Computed values

At the MS1 level, the (100) surface of Sr2In3Bi2 (C2/m) (5.6 Å film) (remark: doubtful: it includes the strain energy of another functional's geometry) shows a surface energy of 0.40 J/m².
At the vdW-DF3-opt1 level, Sc₂ZrNiCu₂Ga₃ (Amm2, orthorhombic) shows a volume of 15.5 Å³ per atom.
At the rVV10 level, neutral Hᵢ in chromic iodide (CrI₃) (P3̄1m, trigonal) (24-atom cell) shows a net spin moment of the cell of 19 μB and a largest spin moment on one atom of 3.211 μB.
According to PET-OMAD-S (machine-learned potential), the (010) surface plane of Hf₂Se₃ (P2₁/m, monoclinic) (11.0 Å film) has a surface energy of 0.89 J/m².